First-principles data

At the ωB97M-V//r²SCAN+rVV10 level, the reaction O-H* + GaCl3 → O-GaCl2* + HCl at a full inhibitor layer of (dimethylamino)trimethylsilane (bound by SiMe3(NMe2) + H* → SiC3H9* + C2H7N; 2.5 per nm²), less one molecule per cell, on amorphous HfO2 with 6.7 OH per nm² (1.19 nm² cell) (remark: not checked against measurements; one patch of a glass that a learned potential made) shows a reaction energy (from the separated reactants to the adsorbed products) of -1.70 eV and a reaction energy (from the separated reactants to the separated products) of -1.38 eV.
According to optB88-vdW//r²SCAN+rVV10, the reaction C4H7O* + H2O → butanal + OH* at a full inhibitor layer of butanal (bound by butanal → C4H7O* + ½ H2; 5.6 per nm²) on clean TiN(100) (in-plane cell area 1.78 nm²) (remark: r2SCAN+rVV10 missed its lab check on layers' densities and losses; other bonds change too) has a reaction energy (from the separated reactants to the adsorbed products) of -1.24 eV, a reaction energy (from the separated reactants to the separated products) of 0.06 eV and a desorption energy of the gaseous product of 1.30 eV.
At the r²SCAN+rVV10 level, the reaction Ru(tmm)(CO)3 → Ru(tmm)(CO)2* + CO (Ru(tmm)(CO)3 = tricarbonyl(trimethylenemethane)ruthenium) at a full inhibitor layer of butylphosphonic acid (bound by BuPO3H2 → PC4H10O3* + H*; 2.8 per nm²), less one molecule per cell, on (0001) surface of wurtzite CoO bearing 5.7 bridging OH groups per square nanometre, representing cobalt native oxide (in-plane cell area 1.40 nm²) (remark: an unconfirmed saddle) shows a reacting Ru-O distance at the transition state of 2.71 Å and a reacting Ru-C distance at the transition state of 2.66 Å.
According to transition-state theory on rev-vdW-DF2//r²SCAN+rVV10, tetrakis(ethylmethylamido)hafnium adsorbed on molybdenum (110) surface with an ordered (2×1) oxygen adlayer in three-fold hollows at half-monolayer coverage (in-plane cell area 1.12 nm²) (remark: not checked against measurements; crowded by its periodic images) has a Arrhenius activation energy of molecular desorption (250 °C) of 2.19 eV, a log10 of the rate constant of molecular desorption in s⁻¹ (150 °C) of -2.0, a log10 of the rate constant of molecular desorption in s⁻¹ (250 °C) of 3.0, a log10 of the rate constant of molecular desorption in s⁻¹ (350 °C) of 6.4 and a log10 of the rate constant of molecular desorption in s⁻¹ (450 °C) of 8.8.
At the r²SCAN+rVV10 level, tricarbonyl(trimethylenemethane)ruthenium adsorbed on a full inhibitor layer of (dimethylamino)trimethylsilane (bound by SiMe3(NMe2) → SiC5H14N* + H*; 2.7 per nm²) on bare CoSi2(111), ending in a Si-Co-Si trilayer (1.10 nm² cell) (remark: not checked against measurements) shows a molecular adsorption energy (negative if bound) of -0.49 eV.
According to transition-state theory on r²SCAN+rVV10, the reaction Ru(acac)2(CO)2 → Ru(acac)(CO)2* + acac* (Ru(acac)2(CO)2 = bis(acetylacetonato)dicarbonylruthenium) on clean Cu(111) surface (A = 1.48 nm², P = 10 Pa) (remark: this method missed its lab check on sticking probabilities; a higher saddle may lie on the way; the adsorbed molecule has a nearly broken bond; the product can fall back, so it assumes a further step that takes 1 s) has a log10 of the net rate per site in s⁻¹, ignoring competing reactions (150 °C) of 3.2, a log10 of the net rate per site in s⁻¹, ignoring competing reactions (250 °C) of 2.7, a log10 of the net rate per site in s⁻¹, ignoring competing reactions (350 °C) of 2.3 and a log10 of the net rate per site in s⁻¹, ignoring competing reactions (450 °C) of 0.8.
According to transition-state theory on HSE06-D3(BJ)//r²SCAN+rVV10, TiBr4 adsorbed on a full inhibitor layer of (dimethylamino)trimethylsilane (bound by SiMe3(NMe2) + H* → SiC3H9* + C2H7N; 2.8 per nm²) on amorphous SiO2 with 4.1 OH per nm² (1.45 nm² cell, gas at 10 Pa) (remark: not checked against measurements; one patch of a glass that a learned potential made; the slab has a lower form; with estimated vibrations) has a log10 of the equilibrium fractional coverage by the intact molecule, ignoring reactions (400 °C) of -8.8.
At the transition-state theory on rev-vdW-DF2//r²SCAN+rVV10 level, the reaction [C6H12BO2]* + Ru(tmm)(CO)3 → [C6H12BO2]Ru(tmm)(CO)2* + CO (Ru(tmm)(CO)3 = tricarbonyl(trimethylenemethane)ruthenium) at a full inhibitor layer of pinacolborane (bound by HBpin + H* → BC6H12O2* + H2; 1.7 per nm²), less one molecule per cell, on amorphous Si3N4 with surface densities of 4.3 NH2 and 4.3 NH per nm² (A = 1.16 nm², P = 10 Pa) (remark: not checked against measurements; its edge-sharing tetrahedra may be unusually reactive; one patch of a glass that a learned potential made; the slab has a lower form; with estimated vibrations) shows a log10 of the rate constant of the reaction from the adsorbed state in s⁻¹ (250 °C) of -6.2.